First-principles data

RPBE run on N in an interstitial site at the (011) twin boundary of MnP-structured NiSi, areal solute density 1/0.66 nm⁻² (remark: not checked against measurements) finished: ΔE_seg for the preferred segregation site, vs an interstitial site in bulk NiSi (<0 = bound) = -0.20 eV